DFT results

ordered MoS1.25Se0.75 (space group P3m1) was studied in HSE06@PBE, where its calculated VBM–CBM gap equals 1.09 eV.

Within DFT-r2SCAN, ordered ZnGe0.25Si0.75As2 (space group P-4) is found to have a calculated VBM–CBM gap of 1.13 eV.

orthorhombic GeS (space group Pnma) was studied in DFT-HSE06, where its calculated VBM–CBM gap equals 1.68 eV. As measured, it has a band gap of 1.8 eV (300 K).

FeNi (space group P4/mmm) (on the lattice of FePd) was studied in LDA (VWN), where its calculated VBM–CBM gap equals 0.00 eV.

Within HSE06@PBE, LaAlTa2S8 (space group Cm) (-2% biaxial strain in the (001) plane) is found to have a calculated VBM–CBM gap of 1.82 eV.

Within DFT-HSE06, ordered CdS0.5Se0.5 (space group P3m1) is found to have a calculated VBM–CBM gap of 1.78 eV.

PbHfO2S (space group P4/mmm) was studied in AM05, where its calculated VBM–CBM gap equals 1.37 eV.

Within DFT-r2SCAN, Ta2TiAl9 (space group Fmmm) is found to have a calculated VBM–CBM gap of 0.00 eV.

Na3PO4 (space group I-42m) (on the lattice of Na3VO4) was studied in DFT-HSE06, where its calculated VBM–CBM gap equals 5.02 eV.

TiRu3Al6 (space group Amm2) (at 10 GPa) was studied in DFT-PBE, where its calculated VBM–CBM gap equals 0.00 eV.

Within PBE0@PBE, SrAl2SnO6 (space group I-42m) (at 6 GPa) is found to have a calculated VBM–CBM gap of 3.23 eV.

ordered Hf0.5Zr0.25Ti0.25O2 (space group Pm) (-3.6% uniaxial strain along [001]) was studied in DFT-PBEsol, where its calculated VBM–CBM gap equals 2.98 eV.